Crystal & Symmetry & Functional & Result \\
\hline
SrAl2SiN4 & Pc & DFT-HSE06 & computed smallest direct gap 3.46 eV \\
Lu-Zn-Al compound LuZnAl & Imma & DFT-PBE & total magnetic moment per atom 0.0 μB/atom \\
copper cobalt iron oxide CuCoFeO4 & Imma & r2SCAN+U & total magnetic moment per atom 0.6 μB/atom \\
La3SbSe3 & C2 & HSEsol & formation energy -2.1 eV atom⁻¹ \\
Fe-Ga compound Fe4Ga & R-3m & DFT-r2SCAN & volumetric mass density 8.06 g/cm3; cohesive energy 4.40 eV atom⁻¹; total density of states (TDOS) at E_F 0.535 per eV per atom \\
lithium aluminum disulfide & Pna21 & HSE06 with spin-orbit coupling & difference between the direct and fundamental band gaps (HSE06+SOC) 0.06 eV; decrease in the HSE06 bandgap on including SOC 0.03 eV \\
Ca2NI & R-3m & DFT-PBE & formation energy -1.2 eV atom⁻¹ \\
LiMo2O4 & P2/m & r2SCAN+U & largest atomic magnetic moment 1.74 Bohr magnetons; μ_0M_s 0.00 T \\